{"compound": "MgCd2HgTe4", "space_group": "R3m", "method": "PBEsol", "electron effective mass m* [mₑ]": 0.04}
{"compound": "ScSbSe3", "space_group": "P2_1/m, monoclinic", "system": "isolated sheet, 2 layers", "method": "BEEF-vdW", "cleavage energy E_cl [J m⁻²]": 0.19}
{"compound": "In3Se4 (indium selenide)", "space_group": "C2/m, monoclinic", "system": "(110) slab, 11.4 Å film", "method": "HSE06", "work function [eV]": 4.51}
{"compound": "Mn7CrCo4Ge4", "space_group": "P-43m", "method": "MS-PBEl", "remark": "doubtful: it includes the strain energy of another functional's geometry", "ΔE_mix vs. F-43m Cr2CoGe and F-43m Mn2CoGe [meV/atom]": -26.64}
{"compound": "AgGaTe2", "space_group": "R3m", "method": "r2SCAN+SOC", "remark": "doubtful: the average over energy may be far from the value at the Fermi level itself, and can even change the other way", "D(E) averaged from about 0.4 eV below to about 0.4 eV above E_F [states/eV per atom]": 0.229}
{"compound": "Ta2PtPd4 intermetallic", "space_group": "C2/m, monoclinic", "method": "MACE-MPA-0 (machine-learned potential)", "compression modulus [GPa]": 216}
{"compound": "InSnGaF6 (indium tin gallium fluoride)", "space_group": "P3, trigonal", "method": "rVV10", "second-order elastic constant C13 [GPa]": 11.20, "second-order elastic constant C33 [GPa]": 17.95, "second-order elastic constant C44 [GPa]": 13.12, "Poisson's ratio (Voigt–Reuss–Hill average)": 0.285}
{"compound": "ZrHfCN", "space_group": "P3m1, trigonal", "system": "W_Hf (next to 6 C), 1 in 8", "method": "optPBE-vdW", "D(E) averaged from about 0.4 eV below to about 0.4 eV above E_F [states/eV per atom]": 0.284}
{"compound": "PtS (platinum sulfide)", "space_group": "P4_2/mmc, tetragonal", "system": "Ag_Pt, 1 in 16", "method": "HSE06", "remark": "doubtful", "total magnetic moment per cell [μ_B]": 0.999}
{"compound": "Sc3In3TiSe8 (scandium indium titanium selenide)", "space_group": "R-3m, rhombohedral", "method": "HSE06", "calculated energy gap between occupied and unoccupied states [eV]": 0.123}
{"compound": "VTi2CN2", "space_group": "I4/mmm, tetragonal", "system": "N_C^×, 30-atom cell", "method": "PBEsol+DMFT", "largest screened d-shell local moment in the paramagnetic phase [μ_B]": 0.399, "highest instantaneous on-site magnetic moment of the d electrons [μ_B]": 1.817}
{"compound": "TaPt8 intermetallic", "space_group": "I4/mmm, tetragonal", "system": "(001) slab, 3.9 Å film", "method": "HISS", "calculated E_gap [eV]": 0.00}
{"compound": "RbWCl6 (rubidium tungsten chloride)", "space_group": "R-3m, rhombohedral", "method": "r²SCAN", "lattice parameter along the a axis [Å]": 9.551, "unit-cell edge length c [Å]": 8.605, "density ρ [g cm⁻³]": 3.532, "mean NN distance [Å]": 2.477, "minimum atomic pair distance r_min [Å]": 2.329}
{"compound": "P2WO8", "space_group": "P-3m1", "method": "r2SCAN+rVV10", "ΔE_f [eV/atom]": -2.25}
{"compound": "Zn3Ga5 intermetallic", "space_group": "R-3m, rhombohedral", "method": "SG4", "remark": "doubtful", "D(E) averaged from about 0.4 eV below to about 0.4 eV above E_F [states/eV per atom]": 0.374}
{"compound": "Li2TiN2 (lithium titanium nitride)", "space_group": "P-3m1, trigonal", "system": "(11-20) slab, 7.6 Å film", "method": "HSE06", "calculated min. direct gap [eV]": 2.107}